Simulation summary

Compound & Symmetry & Theory & Theoretical density [g cm⁻³] & Nearest-neighbor distance averaged over all atoms [angstrom] & Length of lattice vector a [angstrom] & Unit cell dimension c [angstrom] & Mean Ta-site bond distance (CN = 6) [angstrom] \\
\hline
Mo2Ta2WC5 & R3m, #160 & DFT-r2SCAN & 12.37 & 2.189 & 3.116 & 38.22 & 2.219 \\